1. an adlayer of CN on Si/Ti-terminated Ti5Si3(0001), 1.44 nm² cell: optB88-vdW//rev-vdW-DF2 (remark: not checked against measurements; the surface itself rearranges; at best metastable in rev-vdW-DF2; lies above a mixture of thinner and denser layers in rev-vdW-DF2; its magnetic state may differ from rev-vdW-DF2's) mean formation energy per adsorbate at 10.4 per nm², referenced to CH4(g), NH3(g) and H2(g) 2.00 eV
2. amorphous indium-gallium oxide (1:1 In:Ga), O atom (bonded to 1 In and 2 Ga; 2.58 Å from the defect) at interstitial H (charge -1; as a hydroxyl; nearest metals Ga at 2.5 Å, In at 2.6 Å, Ga at 2.8 Å, In at 3.2 Å and In at 3.3 Å): DFT-r2SCAN (remark: not checked against measurements; a learned potential made the glass; metals trap two of the electrons, and in HSE06 such forms are almost never as stable as charge +1; without the cell's charged background, about 0.2 eV higher per unit of positive charge; with the core hole its sign may differ) O 1s XPS binding energy shift (initial-state approximation) referenced to the mean of all O sites in the defect-free film -0.30 eV, initial-state oxygen 1s core-electron binding energy minus that of the same atom without the defect -0.28 eV
3. gaseous FeH(CO), name: carbonylhydridoiron: ωB97M-V//ωB97X-D3(BJ) energy change on structural relaxation of the cation after vertical ionization -0.81 eV
4. pristine Cu(111), reaction [C4H4N]* + HfCl4 → Cl* + [C4H4N]HfCl3* at a full inhibitor layer of pyrrole (bound by pyrrole → C4H4N* + ½ H2; 4.0 per nm²), cell footprint 1.48 nm²: r2SCAN+rVV10 (remark: not checked against measurements; an unconfirmed saddle) transition-state energy referenced to the reactants at infinite separation -0.97 eV, activation energy from the adsorbed state 0.24 eV
5. InGaZnO4 (R3m) with W on 11.1% of the Zn sites (1.4×10²¹ cm⁻³), crystal with Ga and Zn in separate layers, periodic array of neutral dopants, at the undoped r2SCAN lattice, site symmetry m, no spin-orbit coupling: TASK on r2SCAN geometries (remark: not checked against measurements) CBM weight on W 0.9 %, minority-spin CBM minus majority-spin CBM 0.069 eV
6. an isolated pair of neutral H and W atoms, lowest electronic state found, relative to the separate atoms: scalar-relativistic LDA (remark: not checked against measurements; lacks spin-orbit coupling, which matters here) interatomic potential at 1 Å 7.292 eV, interatomic potential at 1.1 Å 3.070 eV, interatomic potential at 1.2 Å 0.355 eV, interatomic potential at 1.3 Å -1.365 eV, interatomic potential at 1.4 Å -2.414 eV
7. rhombohedral InSe, N_i defect: DFT-HSE06 (remark: a lower state may be missing; this method missed its lab check) lowest thermodynamically stable charge state -1 e
8. otherwise H-terminated GaN(0001) with one Sc atom substituted at the nearest equivalent top-layer site not bonded to the reaction site, reaction CH3* + H* → CH4(g) (recombinative desorption) at two neighbouring top atoms (Ga-CH3 and Ga-H), 3/4 ML H, 1.05 nm² supercell: transition-state theory on RPBE//r2SCAN+rVV10 (remark: r2SCAN+rVV10 missed its lab check on barriers; the surface rearranged as it relaxed) log10 k (k in s⁻¹) at 700 °C -4.1, log10 k (k in s⁻¹) at 900 °C -1.2, log10 k (k in s⁻¹) at 1100 °C 0.9
9. Ge–O bond cleavage in GeH2(GeH3)–OH (germanium cluster model) by HCl in aqueous solution, with 3 extra water molecules treated explicitly, 1 mol L⁻¹ preassembled etchant, via an associative pathway: r2SCAN-D4/SMD//B3LYP-D4 (remark: this method missed its lab check) effective activation Gibbs energy at 25 °C (maximum rise above the lowest preceding minimum, reactants included) 24.2 kJ/mol, log10 of the Eyring rate constant per bond (s⁻¹) at 25 °C and 1 M preassociated etchant 8.6
10. tetragonal PbTiO3(001) thin film (space group P4mm) with vanadium (001) top and bottom electrodes shorted together, 16 cation planes thick, ending in TiO2 below and PbO above, bcc V strained to fit the film, abrupt single-domain model, polarized toward the top interface, at the interface that the polarization points toward: r2SCAN+rVV10 (remark: not checked against measurements; the electrode is strained by up to 7.9%) interfacial separation (outermost film cations to first electrode plane) 2.27 angstrom, corrugation of the electrode plane nearest the film 0.77 angstrom, Q_Bader/A of the electrode's nearer half 2.69 e/nm², mean O Bader charge (outermost O sites of the film) -1.25 e, Δz_max of the film's O beyond its outermost cations -0.09 angstrom
11. threefold-coordinated Si atom (Si_3≡Si•) near the interface of ZrO2/SiO2 on Si(001), d = 0.6 Å into Si, interface 1: upper Si(001)/SiO2: HISS (remark: one site in one model; the same calculation in HSE06 failed its lab check) effective correlation energy U (negative for negative-U behavior), charge state 0 1.09 eV
12. SiO2 (amorphous, low density), reaction Si-O + HF → Si-F + H-O of one molecule with one Si-O bond, one representative site, d(Si–O) = 1.61 Å, ∠Si–O–Si = 146°, attacked Si bound to 4 O, leaving O to 2 Si: PBE0-D3(BJ) on r2SCAN+rVV10 geometries (remark: not checked against measurements; the glass is a bond-switching model) energy of the pre-reaction complex relative to the gas-phase molecule and the bare glass -0.32 eV